Computed values

## α-cristobalite SiO2(101) with 4.9 single silanols per nm², O atom (in C4H10AlO4; bonded to 2 O) of the adsorbed product of the step O-AlMe(OiPr)* + O3 → O-Al(OiPr)(CH2-OOOH)* (earlier: AlMe2(OiPr) monomer binds at O-H and loses Me as CH4), coverage 0.61 per nm²
r2SCAN on r2SCAN+rVV10 geometries results
remark: the product may have lower forms; less sure, as electrons probably drifted into a level that the hole pulls down
Bader charge of O (with the core hole, counting its charge): 0.05 e
adsorbate's gain of Bader electrons with the core hole (which overstates the charge transfer): 0.16